Computed values

InSbSe (Pm, No. 6), sheet, thickness of 4 layers; HSE06+D3; cleavage energy: 0.23 J m-2